Computed values

GeO4Sn (space group No. 65), +1.5% uniaxial strain along [100] | DFT (PBE) | lowest optical phonon at the zone centre (negative if imaginary): 126.0 cm⁻¹
Fe3MnPt4 (space group No. 139) | DFT (PBE) (remark: not the ground state) | volume: 14.2 Å³ per atom
SeTeV, two-dimensional crystal | DFT (PBE) | mean distance to the nearest neighbour: 2.577 Å | height between the outermost atoms: 3.342 Å | lattice constant a: 3.473 Å | mean distance from the V site to its 6 nearest neighbours: 2.614 Å
BaFe4P4Zr (space group No. 12) | DFT (PBEsol) | density of states within about 0.2 eV of the Fermi level: 0.629 states/eV per atom